First-principles data

hexagonal aluminum nitride (AlN) [#186], decohesion at a (10-10) layer of antimony atoms substituting for nitrogen, wurtzite phase, Sb areal density 1.62 nm⁻², i.e. 1 per 4 in-plane primitive cells, no net charge, cleavage between atomic layers separated by 1.79 Å, mixed Al/N termination on each side by r2SCAN meta-GGA (remark: not checked against measurements) => change in the work of rigid separation from the pure host value, per antimony atom -3.67 eV, maximum traction under rigid separation 39.2 GPa, relative change in maximum cleavage stress compared with the pristine crystal -11.9 %